Simulation summary

We ran GGA-PBE on YGaSc₂Al₂N₆ (space group C2, No. 5) (pressure: 2 GPa) and found that its theoretical minimum direct energy gap is 1.813 eV.
When MoSSe (space group P6̄m2, No. 187) (+5.4% shear, axes [11̄00] and [112̄0]) is calculated with GLLB-SC, the theoretical minimum direct energy gap is 1.095 eV.
We ran GW (G₀W₀@PBE) on cubic lithium bismuthide (space group Fm3̄m, No. 225) (uniaxial [111] strain of -1.5%) and found that its theoretical minimum direct energy gap is 1.898 eV.
When orthorhombic lanthanum yttrium oxide (space group Pnma, No. 62) is calculated with HSE03, the theoretical minimum direct energy gap is 6.097 eV.
When Al₄Te₂SeS (space group P3m1, No. 156) is calculated with r²SCAN, the theoretical minimum direct energy gap is 1.711 eV.
We ran RPBE on Y₄AsO₄Cl (space group P2/m, No. 10) and found that its theoretical minimum direct energy gap is 1.413 eV.
We ran GW (G₀W₀@PBE) on LiC (space group Immm, No. 71) (+3% equibiaxial strain in (010)) and found that its theoretical minimum direct energy gap is 5.562 eV.
We ran GW (G₀W₀@PBE) on InAl₂Sb₃ (space group P3m1, No. 156) and found that its theoretical minimum direct energy gap is 1.271 eV.
When InAlSb₂ (space group I4̄2d, No. 122) is calculated with PBE+D3, the theoretical minimum direct energy gap is 0.576 eV.
When Zn2SnSiO6 (space group R3) is calculated with PBE0@PBE, the theoretical minimum direct energy gap is 5.081 eV.
When GaAlN2 (space group P3m1) is calculated with GGA-PBEsol, the theoretical minimum direct energy gap is 2.696 eV.
We ran GW (G₀W₀@PBEsol) on WMoO4 (space group P-6m2) (-0.5% uniaxial strain along [1-100]) and found that its theoretical minimum direct energy gap is 2.067 eV.